When CuO$_8$P$_2$Pb$_2$ (C2/m, No. 12) is calculated with r²SCAN+U, the theoretical band gap is 2.50 eV.
When Ca$_2$O$_3$Sr (P$\bar{3}$m1, No. 164) is calculated with HSE06 hybrid DFT, the theoretical band gap is 5.00 eV.